| Crystal | Space group | System | Functional | Result |
|---|---|---|---|---|
| (11̄0)-oriented triclinic Sr₂Ni(SeO₃)₃ surface | P1̄, triclinic | outermost layer O, subsurface SeO, from the bulk band edges | HSE06 | electron affinity 2.1 eV |
| monoclinic LaY₇O₁₂ | C2/c, monoclinic | magnesium substitutional on yttrium, 4b (0, 0.5, 0) | r²SCAN with HSE06 band edges | zero phonon line (electron capture at charge 0) 4.41 eV; relaxation energy (electron capture at charge 0) 1.21 eV; mean phonon energy (electron capture at charge 0) 48 meV; lower bound on the Huang Rhys factor (electron capture at charge 0) 25.2; classical barrier to nonradiative capture (electron capture at charge 0) 2.12 eV; emission peak if radiative (electron capture at charge 0) 3.20 eV |
| orpiment (As₂S₃) | - | magnesium substitutional on arsenic, crystallographic site 4e, x/a = 0.1, y/b = 0.31, z/c = 0.23 | HSE06 | transition level above valence band (+3/+1) 0.31 eV; transition level below conduction band (+3/+1) 2.41 eV; transition level above valence band (+1/-1) 1.09 eV; transition level below conduction band (+1/-1) 1.63 eV |
| (100)-oriented cubic FeGe surface | - | outermost layer Ge, subsurface Fe | r²SCAN | moment within spheres of topmost atoms (Fe) 2.79 μB |
| BaSc2Te4 | Pnma | La on Ba's site | HSE06 | transition level above valence band (+1/0) 1.02 eV; transition level below conduction band (+1/0) 0.02 eV |
| tetragonal Mg₂HgZnS₄ | I4̄2m, tetragonal | manganese substitutional on magnesium | HSE06 | transition level above valence band (+1/0) 0.12 eV; transition level below conduction band (+1/0) 2.67 eV |
| InGeTe3 | R-3 | O on Te's site, in the growth that favours it most | r²SCAN+rVV10 with HSE06 band edges | formation energy with Fermi level in mid gap 1.56 eV |
| WOF4 | I4 | interstitial F, in the growth that favours it most | r²SCAN+rVV10 with HSE06 band edges | formation energy with Fermi level in mid gap 2.83 eV |